Computed values

## Sn-for-Si substitution near the SiO2/Si3N4 interface, 1.2 Å from interface 2 in a-SiO2, coordinated by 1 N and 3 O
HSE results
remark: one site in one model; this method missed its lab check
0/-1 CTL referenced to the VBM of amorphous Si3N4: 2.60 eV
E_CBM(a-Si3N4) − ε(0/-1): 1.85 eV
0/-1 CTL referenced to the VBM of amorphous SiO2: 4.93 eV
E_CBM(a-SiO2) − ε(0/-1): 2.54 eV
-1/-2 CTL referenced to the VBM of amorphous Si3N4: 2.83 eV
E_CBM(a-Si3N4) − ε(-1/-2): 1.61 eV